Calculated properties

Within r2SCAN meta-GGA, KSnF3 in R3c is found to have a largest coupling of a longitudinal thickness vibration of 26.7 %, a largest longitudinal piezoelectric stress coefficient of 0.57 C/m², a largest transverse coefficient e31,f of a clamped film of 0.96 C/m², a largest harvesting figure e31,f²/ε of 10.0 GPa, a hydrostatic piezoelectric coefficient of 17.5 pC/N and a least principal strain coefficient in a field along the polar axis of 0.9 pC/N.
CsTaB₂O₆ in Cm, no. 8 was studied in r2SCAN meta-GGA, where its largest coupling of a longitudinal thickness vibration equals 41.5 %, its largest longitudinal piezoelectric stress coefficient equals 5.57 C/m², its largest transverse coefficient e31,f of a clamped film equals 4.81 C/m², its largest longitudinal piezoelectric voltage coefficient equals 197.0 mV m/N, its hydrostatic piezoelectric coefficient equals 32.8 pC/N and its largest coupling of a shear thickness vibration equals 41.7 %.